Computed values

ThRhH6 (R-3m) by r2SCAN meta-GGA → min. optical phonon freq. (Γ point) 90 cm-1, maximum zone-center phonon frequency without the nonanalytic correction 1820 cm-1
RbB2F7 (P1) by r2SCAN+rVV10 → min. optical phonon freq. (Γ point) 37 cm-1, highest phonon frequency at Γ with the non-analytical term correction 1333 cm-1
KLi2BAs2 (I4/mmm) by r2SCAN+rVV10 → min. optical phonon freq. (Γ point) 69 cm-1, highest phonon frequency at Γ with the non-analytical term correction 1077 cm-1
LuCl3 (Fm-3m) by r2SCAN+rVV10 → min. optical phonon freq. (Γ point) -98 cm-1, highest phonon frequency at Γ with the non-analytical term correction 278 cm-1